[r2SCAN+rVV10 on rev-vdW-DF2 geometries] Al(111) (clean surface), ordered monolayer of the alkyne C8H6 (R-C≡CH → RCC* + ½ H2, R = phenyl) (remark: this kind of calculation missed its lab check): packing density with the lowest energy per molecule (out of 3.63, 4.15 and 4.84) = 4.15 molecules/nm²